First-principles data

## La2CuAsS5 (Ima2, #46)
HSE06 results
lowest optical-branch frequency at the BZ center (negative for an imaginary mode): -31.57 cm-1

## Mg2TiO4 (P-3m1, #164), +1.5% shear deformation between [1-100] and [0001]
PBEsol results
lowest optical-branch frequency at the BZ center (negative for an imaginary mode): 89.85 cm-1
orientationally averaged electronic relative permittivity ε_r,∞: 3.513
static refractive index n(0) averaged over directions: 1.874
lab value: unstrained Mg2TiO4 (cubic, Fd-3m): refractive index 1.959 (at 589 nm)

## Pb4SnSe2Te3 (R3m)
GFN1-xTB (tight binding) results
lowest optical-branch frequency at the BZ center (negative for an imaginary mode): 10.70 cm-1

## Ba2SrP2O6 (C2/m, #12), same cell size and shape as Ba2SrB2O6
PBEsol results
lowest optical-branch frequency at the BZ center (negative for an imaginary mode): -530.0 cm-1

## Y2RuCoZn (Imm2)
PBEsol results
lowest optical-branch frequency at the BZ center (negative for an imaginary mode): 113.8 cm-1

## Pb2GaNbO6 (I4/m)
MACE-MPA-0+D3(BJ) (machine-learned potential) results
lowest optical-branch frequency at the BZ center (negative for an imaginary mode): -46.90 cm-1

## γ''-NbNi3 (I4/mmm), +1% uniaxial strain along [110]
r2SCAN results
lowest optical-branch frequency at the BZ center (negative for an imaginary mode): 181.7 cm-1

## Zr3TiS8 (R-3m), at 2 GPa
rVV10 results
lowest optical-branch frequency at the BZ center (negative for an imaginary mode): 35.15 cm-1

## In4GaP5 (I-4), -4.5% uniaxial strain along [100], other dimensions held
r2SCAN results
lowest optical-branch frequency at the BZ center (negative for an imaginary mode): 78.66 cm-1

## PdCu2Sn2 (P-6m2, #187)
HSE12s results
lowest optical-branch frequency at the BZ center (negative for an imaginary mode): 37.88 cm-1

## MnGa2S2Se2 (P1, #1)
SevenNet-l3i5 (machine-learned potential) results
lowest optical-branch frequency at the BZ center (negative for an imaginary mode): 76.30 cm-1

## monoclinic HfO2, 4 GPa
PBEsol results
lowest optical-branch frequency at the BZ center (negative for an imaginary mode): 131.6 cm-1
average κ_L at 300 K: 14.48 W/m·K
Tr(κ_L)/3 at 300 K with zero isotopic mass variance: 14.54 W/m·K
lab value: HfO2 (monoclinic, P21/c) at ambient pressure: thermal conductivity 1.14 W/(m K)

## chalcopyrite AgInS2, +1.5% shear deformation between [100] and [001]
B3LYP results
lowest optical-branch frequency at the BZ center (negative for an imaginary mode): 41.89 cm-1

## VP2 (C2/m, #12), uniaxial ε_[001] = +1.6%, ε_⊥ = 0
PET-MAD-S 1.6 (machine-learned potential) results
lowest optical-branch frequency at the BZ center (negative for an imaginary mode): 220.3 cm-1

## NbS2 (R-3m, #166), 1.5 GPa
rVV10 results
lowest optical-branch frequency at the BZ center (negative for an imaginary mode): 209.0 cm-1

## Hf2N2S (Immm)
PBEsol results
lowest optical-branch frequency at the BZ center (negative for an imaginary mode): 93.79 cm-1

## orthorhombic CuTe, biaxially strained by +4.5% in the (001) plane, cell otherwise fixed
rVV10 results
lowest optical-branch frequency at the BZ center (negative for an imaginary mode): 63.46 cm-1

## Al2ZrN2 (R-3m, #166)
rVV10 results
lowest optical-branch frequency at the BZ center (negative for an imaginary mode): 160.1 cm-1

## SnPtTe4 (Imma)
PBEsol results
lowest optical-branch frequency at the BZ center (negative for an imaginary mode): 24.96 cm-1

## Zr3SeTe5 (P3m1, #156), biaxially strained by +1.6% in the (0001) plane
r2SCAN+D3(BJ) results
lowest optical-branch frequency at the BZ center (negative for an imaginary mode): 19.73 cm-1

## MgHg3Te4 (P3m1, #156)
PET-OMat-S (machine-learned potential) results
lowest optical-branch frequency at the BZ center (negative for an imaginary mode): 18.42 cm-1

## Rh4GaAl3 (P4/mmm)
PBEsol results
lowest optical-branch frequency at the BZ center (negative for an imaginary mode): 130.1 cm-1

## Cu3Au-type HfPt3, biaxially strained by -0.75% in the (001) plane
HSE06 results
lowest optical-branch frequency at the BZ center (negative for an imaginary mode): 113.4 cm-1

## CdMg3S2Te2 (Pm, #6), biaxially strained by -1.5% in the (001) plane
PBEsol results
lowest optical-branch frequency at the BZ center (negative for an imaginary mode): 36.60 cm-1

## ZrAlSe (P4/nmm, #129)
optPBE-vdW results
lowest optical-branch frequency at the BZ center (negative for an imaginary mode): 94.49 cm-1

## Sr2LuFeO6 (Fm-3m, #225)
HSEsol results
remark: not the ground state
lowest optical-branch frequency at the BZ center (negative for an imaginary mode): -114.8 cm-1

## Zr4NiCu (P4/mmm, #123)
HSE06 results
lowest optical-branch frequency at the BZ center (negative for an imaginary mode): 67.26 cm-1

## NaTaAs2 (I-42d)
PBEsol results
lowest optical-branch frequency at the BZ center (negative for an imaginary mode): 30.19 cm-1

## GaAl4P5 (I-4, #82)
r2SCAN results
lowest optical-branch frequency at the BZ center (negative for an imaginary mode): 142.7 cm-1
average κ_L at 300 K: 43.16 W/m·K
κ_L (⊥ c, 300 K): 43.37 W/m·K
lattice thermal conductivity in the c direction at 300 K: 42.74 W/m·K
Tr(κ_L)/3 at 300 K with zero isotopic mass variance: 44.13 W/m·K

## MnTlAl2 (I4/mmm, #139)
HSE06 results
remark: not the ground state
lowest optical-branch frequency at the BZ center (negative for an imaginary mode): 64.85 cm-1

## Ir3Zn (I4/mmm, #139)
HSE06 results
lowest optical-branch frequency at the BZ center (negative for an imaginary mode): 141.8 cm-1

## Pt2AuMg3 (P4/mmm, #123), 3 GPa
CHGNet 0.3.0 (machine-learned potential) results
remark: doubtful: it relaxed to a cell whose proportions differ from the given one's by over 8%
lowest optical-branch frequency at the BZ center (negative for an imaginary mode): 40.22 cm-1